DFT results

crystal, space group, case, method, remark, result
Cd3Be2Te5, R3m, -, SevenNet-l3i5 (machine-learned potential), -, lowest optical phonon frequency at Γ (imaginary shown as negative) 20.95 cm^-1
monoclinic FeNi2Te4, C2/m, -1% (100) biaxial strain, PET-OMat-S (machine-learned potential), -, mean atomic volume 19.9 Å³ per atom
tetragonal Ru2NiAl3, P4/mmm, uniaxially strained by -0.8% along [001], MS-B86bl, -, DOS near E_F (about ±0.2 eV) 0.553 states/eV per atom; strain energy per atom 0.766 meV atom⁻¹; uniaxial stress (tension positive) -2.017 GPa
monoclinic Te2SeSO8, Cm, uniaxially strained by -0.5% along [010], GLLB-SC, -, computed E_g^dir 5.087 eV
La4Au3Cu, Pmm2, -, GGA-PBEsol, -, ΔE_f -0.62 eV per atom
V2Pt2Se5Te3, P3m1, -, rVV10, "doubtful: the average over energy may be far from the value at the Fermi level itself, and can even change the other way", DOS near E_F (about ±0.4 eV) 0.588 states/eV per atom
hexagonal La2AuCdSi2, P-6m2, -, GGA-PBEsol, -, computed bandgap 0.00 eV
tetragonal ordered Ta0.5Nb0.5W0.5Mo0.5, P4_222, -, rev-vdW-DF2, -, computed bandgap 0.00 eV